DFT results

Q: What does HSE06 give for Ba3SnTeS4 in Cmcm?
A: The high-frequency dielectric constant is 5.07, the refr. index is 2.25, the linear birefringence is 0.020, the reflectance in the transparent region below the gap is 0.148 and the electronic contribution to the polarizability is 38.5 Å³ per formula unit.

Q: What does r²SCAN+rVV10 and r²SCAN give for MgCdTeSe in Cc?
A: The centre of the most intense infrared absorption band is 284 1/cm, the band strength A of the most intense IR absorption is 159 km/mol, the sum of infrared (IR) band intensities is 838 km/mol and the highest longitudinal-optic (LO) polar mode frequency is 308 1/cm.

Q: What does r²SCAN+SOC give for electron carriers in GeAs2Se4 in R-3m (remark: The undoped crystal's own electrons and holes change the coefficient by 10 μV/K or more up to 10¹⁸ per cm³ at 600 K and up to 10¹⁹ at 900 K, and the second set's often at heavier doping and lower temperature too. Those values hang on the gap, and on giving electrons and holes the same relaxation time. r2SCAN usually makes a gap too narrow. HSE06 gives these bands a gap of 0.75 eV)?
A: The absolute Seebeck coefficient S(T = 300 K) at doping level N = 1e+18 cm⁻³ is -441 μV/K, the absolute Seebeck coefficient S(T = 300 K) at doping level N = 1e+19 cm⁻³ is -256 μV/K, the absolute Seebeck coefficient S(T = 300 K) at doping level N = 1e+20 cm⁻³ is -108 μV/K and the absolute Seebeck coefficient S(T = 300 K) at doping level N = 1e+21 cm⁻³ is -58 μV/K.

Q: What does r²SCAN+SOC give for electrons in MgAlBO4 in Pnma?
A: The absolute Seebeck coefficient S(T = 900 K) at doping level N = 1e+18 cm⁻³ is -540 μV/K, the absolute Seebeck coefficient S(T = 900 K) at doping level N = 1e+19 cm⁻³ is -343 μV/K and the absolute Seebeck coefficient S(T = 900 K) at doping level N = 1e+20 cm⁻³ is -161 μV/K.

Q: What does r²SCAN give for YGaIrO6 in P-31c (at 300 K)?
A: The cubic force at classical thermal amplitudes (% of harmonic) is 15, the 4ph percentage of the scattering rate of heat-carrying modes is 3 and the percentage of lattice thermal conductivity from wave-like tunnelling is 4.

Q: What does r²SCAN give for ordered Mg0.125Zn0.875O in P3m1?
A: The Psp is 83.7 μC/cm2, the switching energy barrier ΔE (upper limit) is 48.5 meV/atom, the upper limit on the depth of the polar energy well is 48.5 meV/atom, the upper limit of the intrinsic coercive field is 20.7 MV/cm and the energy of the nonpolar reference structure relative to the polar phase is 48.5 meV/atom.

Task: estimate the r²SCAN result for orthorhombic zinc silicon nitride.
Answer: average longitudinal optical (LO) phonon energy 93 meV

Task: estimate the HSE06+SOC result for valence-band holes in Ba2As6O11 in P1.
Answer: absolute Seebeck coefficient S(T = 600 K) at doping level N = 1e+18 cm⁻³ 726 μV/K, absolute Seebeck coefficient S(T = 600 K) at doping level N = 1e+19 cm⁻³ 527 μV/K, absolute Seebeck coefficient S(T = 600 K) at doping level N = 1e+20 cm⁻³ 329 μV/K and absolute Seebeck coefficient S(T = 600 K) at doping level N = 1e+21 cm⁻³ 128 μV/K